Computed values

r2SCAN+D3(BJ)+SOC gives C₃F₃BrN₂S₃ (P2₁/m) a theoretical band gap of 1.79 eV.
EV93 gives C3H2F6O4S2 (P21) (at 2 GPa) a theoretical band gap of 5.72 eV.
TASK predicts that C2P2O6S2 (C2/c) (at 6 GPa) has a theoretical band gap of 2.21 eV.
hybrid DFT (HSE06) gives La₆UO₁₂ (R-3) (biaxial ε∥ = +1.5%, (0001) plane) a theoretical band gap of 3.73 eV.